Simulation summary

[r²SCAN] gallium monoarsenide in F-43m, B_Ga substitutional defect in the Ga core of a pure-edge Lomer dislocation, Burgers vector 1/2⟨110⟩, line along ⟨110⟩, glide plane (001), core structure: 5/7 ring, one defect per 16.0 Å of line (remark: the crystal between the cell's cores is strongly sheared): shortest interatomic distance from B in the bulk crystal (charge state 0) = 2.17 Å, Löwdin charge of B in the bulk, charge state 0 = -0.37 e, V_rel in bulk (charge state 0) = -21.4 Å^3